First-principles data

| crystal | case | functional | remark | result |
|---|---|---|---|---|
| Ir(CH₂CHCH₂)(CO)₃* + H* → Ir(CO)₃* + CH₃CHCH₂* on Ir(211) predosed to 5.5 H per nm² | A = 1.82 nm² | harmonic transition-state theory on rev-vdW-DF2 | this method missed its lab check on clean surfaces' barriers; an adsorbed state may be short-lived; it may split as it lands; only an estimate, as no saddle converged; may be too fast, as any rise to the separated fragments isn't counted | log10 of the forward rate coefficient in s⁻¹ per surface site at 200 °C, for unit coverages of the reactants 6.0; log10 of the forward rate coefficient in s⁻¹ per surface site at 300 °C, for unit coverages of the reactants 7.1; log10 of the forward rate coefficient in s⁻¹ per surface site at 400 °C, for unit coverages of the reactants 7.9 |
| CH₃CH(CH₃)OH* → CH₃CH(CH₃)O* + H* on EtCp-precovered Rh(111) (1.9 EtCp/nm²) | A = 1.57 nm² | harmonic transition-state theory on rev-vdW-DF2 | this method missed its lab check on clean surfaces' barriers; may be too fast, as any rise to the separated fragments isn't counted | log₁₀ of the forward rate constant kf (s⁻¹) at 200 °C 7.7; log₁₀ of the forward rate constant kf (s⁻¹) at 300 °C 8.6; log₁₀ of the forward rate constant kf (s⁻¹) at 400 °C 9.1 |
| CH₃OH* → CH₃O* + H* on Ru(0001) with 3.1 Me-amd per nm² | 1.59 nm² cell, Me-amd: N,N'-dimethylacetamidinate | harmonic transition-state theory on rev-vdW-DF2 | this method missed its lab check on clean surfaces' barriers | log₁₀ of the forward rate constant kf (s⁻¹) at 200 °C 5.4; log₁₀ of the forward rate constant kf (s⁻¹) at 300 °C 6.3; log₁₀ of the forward rate constant kf (s⁻¹) at 400 °C 7.0; log10 kb (s⁻¹ per site, unit coverages) at 300 °C 4.1; log10 of the reactive sticking probability at 300 °C, assuming no blocking by the layer -6.7 |
| the reaction Si2H6* → 2 SiH3* on Mo(321) precovered with 7.2 Cl per nm² | 1.11 nm² cell | harmonic transition-state theory on optB88-vdW//rev-vdW-DF2 | the same calculation in rev-vdW-DF2 missed its lab check on clean surfaces' barriers; the layer rearranges into a higher form than its reference, and a lower one may exist; an adsorbed state may be short-lived; it may split as it lands; only an estimate, as no saddle converged | log₁₀ of the forward rate constant kf (s⁻¹) at 200 °C 9.5; log₁₀ of the forward rate constant kf (s⁻¹) at 300 °C 10.0; log₁₀ of the forward rate constant kf (s⁻¹) at 400 °C 10.4 |